Calculated properties

[r²SCAN] Al3Cu2Ca (No. 191): N(E_F) = 0.25 per eV per atom
[r²SCAN+U+rVV10] MnZnCl4 (No. 10): average Bader volume of Zn = 10.3 Å^3, average Bader volume of Mn = 11.1 Å^3, average Bader volume of Cl = 27.5 Å^3
[r²SCAN] Ti4Ir5Cu (P4/mmm): N(E_F) = 0.69 per eV per atom
[r²SCAN+rVV10] La4SbPSe2 (No. 10): average Bader volume of La = 23.5 Å^3, average Bader volume of Sb = 40.9 Å^3, average Bader volume of P = 33.8 Å^3, average Bader volume of Se = 34.4 Å^3